Simulation summary

LC-ωPBE-D3(BJ)/SMD//B3LYP-D4 with no outer waters predicts that the aqueous conversion of [Mn(NH3)(H2O)6]²⁺ (pentagonal bipyramidal, sextet) to [Mn(NH3)(H2O)4]²⁺ (trigonal bipyramidal, sextet) (balanced by liquid water) (remark: not checked against measurements) has a standard Gibbs free energy change at 25 °C of -19.4 kJ/mol.

LC-ωPBE-D3(BJ)/SMD//B3LYP-D4 with no outer waters predicts that the aqueous conversion of [ReO3(OH)(H2O)] (distorted trigonal bipyramidal, singlet) to [ReO3(OH)] (tetrahedral, singlet) (water gained or lost referenced to the liquid) (remark: not checked against measurements) has a standard Gibbs free energy change at 25 °C of -14.7 kJ/mol.

ωB97M-V/SMD//B3LYP-D4 with 12 explicit outer waters and a learned potential's vibrations gives the aqueous conversion of [Sb(SO4)(OH)(H2O)3] (square pyramidal, singlet, ligand bound by 1 sulfuryl O) to [Sb(HSO4)(OH)2(H2O)] (seesaw, singlet, ligand bound by 1 sulfuryl O, protonated at sulfuryl O) (balanced by liquid water; ligand, in any protonation state: sulfate) (remark: not checked against measurements; unsure by about 10 kJ/mol) a standard Gibbs free energy change at 25 °C of 16.0 kJ/mol.

LC-ωPBE-D3(BJ)/SMD//B3LYP-D4 with no outer waters predicts that the aqueous conversion of [Ca(NO3)(H2O)6]⁺ (distorted dodecahedral, singlet, ligand bound by 2 O) to [Ca(NO3)(H2O)5]⁺ (pentagonal bipyramidal, singlet, ligand bound by 2 O) (balanced by liquid water; ligand, in any protonation state: nitrate) (remark: not checked against measurements) has a standard Gibbs free energy change at 25 °C of -8.2 kJ/mol.

ωB97M-V/SMD//B3LYP-D4 with no outer waters gives the aqueous conversion of [Ca(H2O)9]²⁺ (tricapped trigonal prismatic, singlet) to [Ca(H2O)7]²⁺ (pentagonal bipyramidal, singlet) (water gained or lost referenced to the liquid) (remark: not checked against measurements) a standard Gibbs free energy change at 25 °C of -15.8 kJ/mol.

r2SCAN-D4/SMD//B3LYP-D4 with no outer waters predicts that the aqueous conversion of [Co(C2H2N3)(H2O)5]⁺ (octahedral, quartet, ligand bound by 1 ring N) to [Co(C2H2N3)(H2O)4]⁺ (trigonal bipyramidal, quartet, ligand bound by 1 ring N) (balanced by liquid water; ligand, in any protonation state: 1,2,4-triazole) (remark: not checked against measurements) has a standard Gibbs free energy change at 25 °C of 12.8 kJ/mol.

ωB97M-V/SMD//B3LYP-D4 with 12 explicit outer waters and a learned potential's vibrations predicts that the aqueous conversion of [VOF3(H2O)]⁻ (square pyramidal, doublet) to [VOF3(H2O)2]⁻ (octahedral, doublet) (water gained or lost referenced to the liquid) (remark: not checked against measurements; unsure by about 10 kJ/mol) has a standard Gibbs free energy change at 25 °C of 12.0 kJ/mol.

LC-ωPBE-D3(BJ)/SMD//B3LYP-D4 with no outer waters gives the aqueous conversion of [Zn(C2H7O7P2)(H2O)4]⁺ (octahedral, singlet, ligand bound by 2 phosphoryl O, protonated at alcohol O and phosphoryl O ×3) to [Zn(C2H7O7P2)(H2O)4]⁺ (octahedral, singlet, ligand bound by 1 alcohol OH and 1 phosphoryl O, protonated at coordinated alcohol O and phosphoryl O ×3) (ligand, in any protonation state: 1-hydroxyethane-1,1-diphosphonate) (remark: not checked against measurements) a standard Gibbs free energy change at 25 °C of -2.3 kJ/mol.